At the r²SCAN level, SrBeAs₂ (Fmm2) shows an E_form of -0.80 eV/atom.
According to r²SCAN, SrAg₃Al₂ (Pnma) has an E_form of -0.28 eV/atom.
According to r²SCAN, Na₂Sc(CO₃)(PO₄) (P2₁/m) has an E_form of -2.52 eV/atom.
At the r²SCAN level, La₃Ag₂Au₉ (Immm) shows an E_form of -0.62 eV/atom.
According to r²SCAN, Hf₂Ta₂AlC₃ (P6₃/mmc) has an E_form of -0.84 eV/atom.
According to r²SCAN, BaSr₂LaPd (P4/mmm) has an E_form of -0.25 eV/atom.
According to r²SCAN, Y₃Co₂In (P4/mmm) has an E_form of -0.30 eV/atom.
At the r²SCAN level, Mg₃Pd₂Sn₂ (C2/m) shows an E_form of -0.46 eV/atom.
At the r2SCAN+U level, Co₆O₅F₇ (P1) shows an E_form of -1.67 eV/atom.
According to r²SCAN, Mg₃Ag₂Ga₂ (Immm) has an E_form of -0.14 eV/atom.
According to r2SCAN+rVV10, MgHSe (C2/m) has an E_form of -0.89 eV/atom.
At the r²SCAN level, SrAuGa₂Al (Imm2) shows an E_form of -0.60 eV/atom.
According to r2SCAN+rVV10, NaSn₃SbTe₅ (R3m) has an E_form of -0.38 eV/atom.
At the r²SCAN level, Pd₇InBi₂As₂ (C2/m) shows an E_form of -0.35 eV/atom.
At the r2SCAN+U+rVV10 level, ordered VI₁.₅Br₀.₅ (C2/m) shows an E_form of -0.87 eV/atom.
At the r²SCAN level, NbNi₄Al (C2/m) shows an E_form of -0.33 eV/atom.
According to r²SCAN, MgAg₁₄Sb (Amm2) has an E_form of -0.01 eV/atom.
According to r2SCAN+U+rVV10, Mn2BrCl5 (Amm2) has an E_form of -1.10 eV/atom.
According to r²SCAN, PtSeCl (P42/mmc) has an E_form of -0.54 eV/atom.
According to r²SCAN, CsPb (I4₁/acd) has an E_form of -0.41 eV/atom.
At the r²SCAN level, YAu2Al4Si (P4/nmm) shows an E_form of -0.61 eV/atom.
At the r²SCAN level, Sc₄In₃Sn (Pmma) shows an E_form of -0.54 eV/atom.
According to r²SCAN, CaPt₂Ga (R3̄m) has an E_form of -1.01 eV/atom.
At the r²SCAN level, Au₂Zn₄Sn (P4₂/mnm) shows an E_form of -0.07 eV/atom.
According to r²SCAN, MnIn₂Cr₂S₆ (C2/m) has an E_form of -0.84 eV/atom.
At the r²SCAN level, SrYSe2F (P4/nmm) shows an E_form of -2.80 eV/atom.
At the r²SCAN level, Y₅ScAu₆ (Immm) shows an E_form of -0.90 eV/atom.
At the r²SCAN level, AgTa₄S₈ (P6₃/mmc) shows an E_form of -1.12 eV/atom.
At the r²SCAN level, La₅AgSn₃ (P6₃/mcm) shows an E_form of -0.77 eV/atom.
According to r²SCAN, TcP₄ (Pbca) has an E_form of -0.49 eV/atom.
According to r²SCAN, PdBr₃F (C2/m) has an E_form of -0.51 eV/atom.
According to r2SCAN+rVV10, magnesium telluride (Fm3̄m) has an E_form of -0.99 eV/atom. As measured, MgTe (wurtzite (B4), P63mc) has a formation enthalpy of -208 kJ/mol (298 K).